Computed values

freestanding (111)-oriented Hf0.5Zr0.5O2 thin film 5 cation layers thick, cut from the ferroelectric orthorhombic Pca2_1 phase, c-axis polarization, plane-by-plane Hf/Zr alternation, top and bottom each with 2 NH in place of O per 45 Å² cell by LDA on r²SCAN+rVV10 geometries (remark: not checked against measurements; sensitive to the arrangement of H) -> vacuum level difference between the polar faces (positive minus negative) -1.40 eV
freestanding (101)-oriented ZrO2 thin film 8 cation layers thick, cut from the ferroelectric orthorhombic Pca2_1 phase, polarization along c, 1 Cl⁻ adsorbed on the positive surface and 1 H⁺ on the negative surface per 37 Å² cell by LDA on r²SCAN+rVV10 geometries (remark: not checked against measurements; sensitive to the arrangement of H) -> vacuum level difference between the polar faces (positive minus negative) 1.03 eV